Calculated properties

crystal & space group & case & method & remark & surface energy [J/m²] \\
\hline
Pb$_2$STe(11$\bar{2}$0) surface & R3m, no. 160 & d$_{slab}$ = 6.4 Å & MS0 & doubtful: it includes the strain energy of another functional's geometry & 0.29 \\
RhNi4 & I4/m & (100) surface, 8.4 Å film & HSE06 & doubtful: it includes the strain energy of another functional's geometry & 1.79 \\
ZnCo$_2$Y(11$\bar{2}$0) surface & R3m, no. 160 & d$_{slab}$ = 4.0 Å & SevenNet-l3i5 (machine-learned potential) & - & 1.33 \\
Sn$_3$ZnMg$_4$(110) surface & P4/mmm, no. 123 & d$_{slab}$ = 4.5 Å & PBEsol & - & 0.64 \\
WMoSiGe3 & Cm & (010) surface, 4.9 Å film & r2SCAN & - & 2.01 \\
SrHN(001) surface & Cmcm, no. 63 & d$_{slab}$ = 10.8 Å & HSE06 & - & 0.30 \\
Ni$_3$Co$_2$(101) surface & I4/mmm, no. 139 & d$_{slab}$ = 9.7 Å & r²SCAN+rVV10 & doubtful: it includes the strain energy of another functional's geometry & 2.93 \\
Sn$_2$Cu$_2$La$_3$(100) surface & Immm, no. 71 & d$_{slab}$ = 10.9 Å & PBEsol & - & 1.15 \\
ZnPd$_6$La$_2$(10$\bar{1}$0) surface & P$\bar{3}$m1, no. 164 & d$_{slab}$ = 9.9 Å & rev-vdW-DF2 & doubtful: it includes the strain energy of another functional's geometry & 1.52 \\
HgSe & Pmn21 & (100) surface, 9.8 Å film & PBEsol & - & 0.01 \\
Rh2Pt & P-3m1 & (0001) surface, 13.2 Å film & SevenNet-l3i5 (machine-learned potential) & - & 1.65 \\
CsIBr$_2$(11$\bar{2}$0) surface & R$\bar{3}$m, no. 166 & d$_{slab}$ = 9.6 Å & MACE-MPA-0 (machine-learned potential) & - & 0.08 \\
GaMg$_2$Ge(010) surface & P2$_1$/m, no. 11 & d$_{slab}$ = 6.0 Å & AM05 & doubtful: it includes the strain energy of another functional's geometry & 0.83 \\
GaPdRuZr(100) surface & I$\bar{4}$m2, no. 119 & d$_{slab}$ = 4.2 Å & r²SCAN+D3(BJ)-ATM & - & 1.92 \\
VNbB(100) surface & I4/mmm, no. 139 & d$_{slab}$ = 9.9 Å & PBEsol & - & 3.51 \\
YMg$_5$(101) surface & P4/mmm, no. 123 & d$_{slab}$ = 16.7 Å & LDA & - & 0.98 \\